formula, space group, system, functional, result
YFe4Ge2, P42/mnm, "(100) surface, 3.6 Å film", PBEsol+DMFT, largest long-lived d-shell local moment in the paramagnetic state 2.234 μB; maximum instantaneous local moment of a d shell 2.583 μB
Mn2FeCoN4, I-4, "Zn substituting for Mn (site 1 of 2), 1 in 8", PBEsol+DMFT, largest long-lived d-shell local moment in the paramagnetic state 1.189 μB; maximum instantaneous local moment of a d shell 2.264 μB
Hf2TiCrN4 (hafnium titanium chromium nitride), I-4m2, "(1 0 0) facet, 6.6 Å thick", PBEsol+DMFT, largest long-lived d-shell local moment in the paramagnetic state 3.929 μB; maximum instantaneous local moment of a d shell 4.057 μB
Co5Si3 (cobalt silicide), P63/mcm, "neutral missing Co atom (8-fold site), 32-atom host supercell", PBEsol+DMFT, largest long-lived d-shell local moment in the paramagnetic state 0.417 μB; maximum instantaneous local moment of a d shell 1.418 μB
Heusler FeCo2Ge, -, "Sn substituting for Ge, 1-in-8 replacement", PBEsol+DMFT, largest long-lived d-shell local moment in the paramagnetic state 2.577 μB; maximum instantaneous local moment of a d shell 2.763 μB
Ni2AuZn intermetallic, P4/mmm, "neutral Au antisite on the Zn site, 32-atom host supercell", PBEsol+DMFT, largest long-lived d-shell local moment in the paramagnetic state 0.259 μB; maximum instantaneous local moment of a d shell 0.981 μB
Ba3SrCa2Tc2O12, P-4, -, PBEsol+DMFT, largest long-lived d-shell local moment in the paramagnetic state 0.701 μB; maximum instantaneous local moment of a d shell 1.752 μB; m*/m_band 1.570
iron monostannide, Cmmm, -, PBEsol+DMFT, largest long-lived d-shell local moment in the paramagnetic state 1.365 μB; maximum instantaneous local moment of a d shell 2.078 μB; m*/m_band 3.348